Simulation summary

- Al₃Ga₃TeSe₂S₃ in P31m: rVV10 hole mass (harmonic mean over directions) 0.395 m_e, shear modulus (Hill average) 16.45 GPa, Young's modulus (Hill average) 41.89 GPa, highest zone-centre vibration of the computed cell 398.0 cm⁻¹, energy of mixing from GaAlTeS and GaAlSeS in the P3m1 structure -1.033 meV/atom, Poisson's ratio (Hill average) 0.274